{"formula": "AuBa2Se", "sg": "Pmmn, no. 59", "case": "(010) facet, 13.1 Å slab", "xc": "HSE06 hybrid DFT", "E_vac − EF [eV]": 2.38}
{"formula": "CaMg2Ir", "sg": "Cmcm", "case": "(100) surface, 10.6 Å film", "xc": "r2SCAN meta-GGA", "E_vac − EF [eV]": 3.36}
{"formula": "Pd2Te3", "case": "(10-10)-oriented slab, ca. 11 Å thick", "xc": "optPBE-vdW", "E_vac − EF [eV]": 4.89}
{"formula": "HfFe2Si2", "sg": "Pbcm, no. 57", "case": "(010) facet, 13.9 Å slab", "xc": "vdW-DF-C09", "E_vac − EF [eV]": 4.09}
{"formula": "SnV2", "sg": "I4/mmm, no. 139", "case": "(100) facet, 6.5 Å slab", "xc": "HSE06 hybrid DFT", "E_vac − EF [eV]": 3.77}
{"formula": "ScAgGa", "case": "(100) film, about 9 Å thick ({11-20} on the underlying hexagonal axes), with Au for the outermost Ag", "xc": "HSE06 hybrid DFT", "E_vac − EF [eV]": 4.50}
{"formula": "La3Rh2In3", "sg": "C2/m", "case": "(010) surface, 11.9 Å film", "xc": "HSEsol", "E_vac − EF [eV]": 3.46}
{"formula": "YAuO2", "sg": "R-3m", "case": "(10-10) surface, 10.2 Å film", "xc": "DFT (PBEsol)", "E_vac − EF [eV]": 4.52}
{"formula": "BaPt2GeBi", "sg": "P2_1/m, no. 11", "case": "(100) facet, 9.5 Å slab", "xc": "SCAN+rVV10", "E_vac − EF [eV]": 3.60}
{"formula": "La4CuZn", "sg": "P4/mmm", "case": "(110) surface, 5.2 Å film", "xc": "r2SCAN meta-GGA", "E_vac − EF [eV]": 2.87}
{"formula": "Ga2VNb3C2", "sg": "P3m1, no. 156", "case": "(11-20) facet, 4.6 Å slab", "xc": "r2SCAN meta-GGA", "E_vac − EF [eV]": 3.76}
{"formula": "ScCaB4", "sg": "P6/mmm, no. 191", "case": "(11-20) facet, 6.3 Å slab", "xc": "r2SCAN meta-GGA", "E_vac − EF [eV]": 2.92}
{"formula": "AlGa5Co6", "sg": "Cmmm, no. 65", "case": "(010) facet, 12.0 Å slab", "xc": "DFT (PBEsol)", "E_vac − EF [eV]": 4.96}
{"formula": "Ni3Pd2Co2", "sg": "Imm2, no. 44", "case": "(100) facet, 6.4 Å slab", "xc": "DFT-LDA", "E_vac − EF [eV]": 4.60}
{"formula": "AlRh2Ta", "sg": "P4/mmm, no. 123", "case": "(110) facet, 10.2 Å slab", "xc": "HSE06 hybrid DFT", "E_vac − EF [eV]": 4.64}
{"formula": "In3Pt2Y2", "sg": "C2/m, no. 12", "case": "(110) facet, 11.9 Å slab", "xc": "r2SCAN meta-GGA", "E_vac − EF [eV]": 3.45}
{"formula": "ordered Ba2.5Ca0.5Mg2", "sg": "P4/mmm, no. 123", "case": "(101) facet, 8.4 Å slab", "xc": "BEEF-vdW", "E_vac − EF [eV]": 2.73}
{"formula": "CaCu2Si", "sg": "P63/mmc", "case": "(10-10) surface, 10.5 Å film", "xc": "HSE06 hybrid DFT", "E_vac − EF [eV]": 3.42}
{"formula": "Fe4ZnGa", "sg": "C2/m", "case": "(100) surface, 14.0 Å film", "xc": "HISS", "E_vac − EF [eV]": 3.85}
{"formula": "In3AgIr2Y3", "sg": "P-62m, no. 189", "case": "(10-10) facet, 13.1 Å slab", "xc": "DFT (PBEsol)", "E_vac − EF [eV]": 3.44}
{"formula": "Au2NiLa2", "sg": "C2/m, no. 12", "case": "(010) facet, 4.0 Å slab", "xc": "DFT (PBEsol)", "E_vac − EF [eV]": 2.57}
{"formula": "Pd8Te", "case": "(110)-oriented slab, t ≈ 12 Å, outermost Pd atoms replaced with Pt", "xc": "r2SCAN meta-GGA", "E_vac − EF [eV]": 5.63}
{"formula": "In2La6Sb", "case": "(10-10)-oriented slab, ca. 8 Å thick, in the ordered crystal's own setting, outermost In sites occupied by Al", "xc": "PBEsol+SOC", "E_vac − EF [eV]": 3.07}
{"formula": "SnZnPdIr", "sg": "I-4m2, no. 119", "case": "(100) facet, 8.3 Å slab", "xc": "r2SCAN meta-GGA", "E_vac − EF [eV]": 4.55}